Calculated properties

Crystal  Space group  Case  Functional  Remark  Result  lab value
1T-titanium diselenide  -  Pb-on-Ti substitution, 1 in 9  HSE06  -  average DOS within approximately ±0.4 eV of the Fermi level 0.165 states/eV per atom  -
FrKI$_{2}$  R$\bar{3}$m  (11$\bar{2}$0) surface plane, 13.0 Å film  HSE06  -  calculated minimum vertical band gap 4.160 eV  -
TlI3  Pnma  -  HSE06  -  calculated energy band gap 2.6 eV  -
CaNiSi$_{2}$  Cmcm  (001) surface plane, 7.8 Å film  r2SCAN  -  avg. NN distance r$_{NN}$ 2.484 Å; film thickness (nucleus to nucleus) 6.078 Å; separation of the closest pair of atoms 2.267 Å  -
Ti$_{3}$Au$_{4}$Al  I4/mmm  (100) surface plane, 8.8 Å film  HISS  -  net spin moment 0.5 μB/atom  -
ZrSn$_{3}$S$_{8}$  P3m1  As-on-S substitution (site 4 of 8), 1 in 24  mTASK  -  calculated max. energy gap near E$_{F}$ 1.086 eV; calculated E$_{LUMO}$ − E$_{HOMO}$ 0.000 eV  -
V$_{2}$Sn  I4/mmm  (101) surface plane, 12.1 Å film  PBEsol  -  γ$_{surf}$ 2.2 J/m2  -
TiSi$_{7}$C$_{8}$  P3m1  -  B3PW91  -  calculated max. energy gap near E$_{F}$ 1.959 eV; calculated E$_{LUMO}$ − E$_{HOMO}$ 1.959 eV  -
TaMnB$_{4}$  P6/mmm  neutral vacancy on the B sublattice, 48-atom cell  r2SCAN  doubtful  cell spin magnetic moment 1.187 μ_B  -
RbAg$_{2}$Cl$_{3}$  Immm  (100) surface plane, 8.5 Å film  HSE06  -  avg. NN distance r$_{NN}$ 2.659 Å; film thickness (nucleus to nucleus) 6.867 Å; separation of the closest pair of atoms 2.503 Å  -
Fe$_{3}$Co$_{2}$Pt$_{3}$Ni$_{4}$  Pm  neutral vacancy on the Co sublattice (next to 4 Fe, 5 Ni and 3 Pt), 24-atom cell  PBEsol  -  mean outward relaxation of the nearest neighbours around the defect -0.010 Å; largest atomic shift in the host crystal 0.053 Å  -
InSnBi  F$\bar{4}$3m  -  HSE06  -  average DOS within approximately ±0.4 eV of the Fermi level 0.337 states/eV per atom  -
CuAl2Se4  P-42m  P substituting for Se, 1 in 16  r2SCAN-L  -  average DOS within approximately ±0.4 eV of the Fermi level 0.464 states/eV per atom  -
SnGe3Si10  Cm  neutral Ge vacancy (site 3 of 3), 28-atom cell, from the pure elements  TM  doubtful: it includes the strain energy of another functional's geometry  defect formation energy 2.8 eV  -
Fe3As  Pm-3m  (111) surface, 6.2 Å film  PBEsol+DMFT  -  calculated energy band gap 0.0 eV  -
Ba$_{3}$Ti$_{2}$O$_{6}$  I4/mmm  neutral vacancy on the Ti sublattice, 44-atom cell  r2SCAN  -  average DOS within approximately ±0.4 eV of the Fermi level 0.270 states/eV per atom  -
CaNbO$_{4}$  P$\bar{1}$  (110) surface plane, 7.5 Å film  r2SCAN  -  γ$_{surf}$ 0.6 J/m2  -
In$_{4}$Al$_{3}$P$_{6}$As  R3m  Sn-on-In substitution (site 1 of 4), 1 in 12  LDA  -  calculated max. energy gap near E$_{F}$ 0.730 eV; calculated E$_{LUMO}$ − E$_{HOMO}$ 0.000 eV  -
HfNb$_{2}$Sn  P2$_{1}$/m  -  HSE06  doubtful: it includes the strain energy of another functional's geometry  ΔH$_{f}$ -0.2 eV atom⁻¹  -
AlNbC$_{2}$  R$\bar{3}$m  -  vdW-DF-cx  -  average DOS within approximately ±0.2 eV of the Fermi level 0.190 states/eV per atom; Fermi velocity averaged over the Fermi surface 6.652 10⁵ m/s  -
Sc$_{5}$AlN$_{6}$  Cmmm  (010) surface plane, 13.2 Å film  PBEsol  -  valence band maximum below the vacuum level 3.4 eV  -
Eu$_{2}$SiS$_{4}$ (europium thiosilicate)  P2$_{1}$/m  -  HSEsol  -  calculated max. energy gap near E$_{F}$ 1.493 eV; calculated E$_{LUMO}$ − E$_{HOMO}$ 1.493 eV; maximum atom-resolved spin moment 6.931 μ_B  -
Ba4Mg2RhCu  P-6m2  -  r2SCAN  -  length of lattice vector a 4.659 Å; unit-cell edge length c 17.54 Å  -
PtTe$_{2}$ (platinum ditelluride)  C2/m  -  rVV10  -  length of lattice vector a 7.009 Å; lattice parameter b 4.045 Å; unit-cell edge length c 6.396 Å; calculated density 8.835 g/cm^3; avg. NN distance r$_{NN}$ 2.743 Å; lattice parameter β (conventional cell) 111.0 degrees  PtTe2 (moncheite, P-3m1): density = 10.16 g/cm³
MgLuNO  P4/mmm  -  HISS  -  G$_{VRH}$ 139.0 GPa; modulus of elasticity (Hill average) 330.9 GPa; elastic stiffness constant C$_{11}$ 351.4 GPa; elastic stiffness constant C$_{12}$ 61.23 GPa; elastic stiffness constant C$_{13}$ 98.00 GPa; elastic stiffness constant C$_{33}$ 393.0 GPa  -
rock-salt indium monoselenide  Fm$\bar{3}$m  -  r2SCAN+SOC  -  calculated energy band gap 0.0 eV  InSe (phase not stated): band gap = 1.3 eV (300 K)
As2K3Na2Rb  P3m1  neutral vacant sodium site (site 2 of 2), calculated in a cell of 32 atoms  PBEsol  -  cell spin magnetic moment 1 μ_B; maximum atom-resolved spin moment 0.118 μ_B  -
VPt$_{7}$Ge$_{2}$  I4/mmm  W-on-vanadium substitution, 1 in 5  r2SCAN  -  substitutional energy 1.0 eV  -
2H-tungsten ditelluride  -  Se-on-W substitution, 12.5% Se  r2SCAN+rVV10  -  calculated E$_{LUMO}$ − E$_{HOMO}$ 0.000 eV  -
CoIrSb$_{2}$O$_{8}$  P$\bar{1}$  -  HSE06  -  calculated energy band gap 0.0 eV  -
NaLi3Be4Sb4  I4mm  -  MGGAC  -  effective mass of electrons 0.34 m_0  -
NbTi$_{5}$C$_{6}$  P2/m  neutral vacancy on the C sublattice (site 2 of 4), 24-atom cell  TM  -  average DOS within approximately ±0.4 eV of the Fermi level 0.263 states/eV per atom  -